First-principles data

With r²SCAN+U, we obtain for the (101) facet of orthorhombic CsFeO2 (Pnma) a surface energy of 0.73 J/m2.